Calculated properties

According to HSE06, the Ir_C defect in Si2CN4 (space group Aea2) has a nearest-neighbour Ir–N distance, charge state +1 of 1.69 angstrom, an Ir displacement from the ideal lattice site, charge state +1 of 0.88 angstrom, a nearest-neighbour Ir–N distance, charge state 0 of 1.70 angstrom, an Ir displacement from the ideal lattice site, charge state 0 of 1.18 angstrom, a nearest-neighbour Ir–N distance, charge state -1 of 1.66 angstrom and an Ir displacement from the ideal lattice site, charge state -1 of 0.61 angstrom.